r2SCAN+rVV10 run on bare Mo(110), chlorotrimethylsilane adsorbed, 1.12 nm² cell finished: change in the cell's dipole moment on adsorption (positive if its positive end points outward) = 0.71 e Å, ΔΦ_ads = -1.16 eV, zero-point vibrational energy correction to E_ads = -0.02 eV, adsorption entropy ΔS_ads at 250 °C and 1 bar, harmonic approximation = -146 J/(mol K)
r2SCAN+rVV10 run on Ru(0001), with a quarter layer of O in hcp hollows (2×2), tricarbonyl(2,3-dimethylbutadiene)ruthenium adsorbed, 1.01 nm² cell finished: change in the cell's dipole moment on adsorption (positive if its positive end points outward) = 0.60 e Å, ΔΦ_ads = -1.10 eV, zero-point vibrational energy correction to E_ads = -0.01 eV, adsorption entropy ΔS_ads at 250 °C and 1 bar, harmonic approximation = -266 J/(mol K)